Ga5AlPAs5 in Pm; PET-OMat-S (machine-learned potential); VRH shear modulus G 40.12 GPa; modulus of elasticity (Hill average) 99.43 GPa; VRH Poisson's ratio 0.239; calculated Vickers hardness (empirical relation) 6.058 GPa; longitudinal wave velocity of the polycrystalline aggregate 5.017 km s⁻¹; S-wave velocity of the polycrystalline material 2.938 km s⁻¹
L12 Pd3Fe in Pm-3m, +2.4% biaxial strain in the (001) plane, other dimensions held; PBE; magnetic moment per atom 1.08 μB per atom; vs observed: unstrained Pd3Fe (Cu3Au type (L1_2), Pm-3m): saturation moment per atom = 0.975 μB
ordered Cd0.25Zn0.75Se in P-43m, in the unit cell of CdZn3S4; PBEsol; me* 0.11 m₀
ordered Mg0.75Zn0.25S0.75Se0.25 in Pm; PBEsol; formation energy from the elements -1.22 eV per atom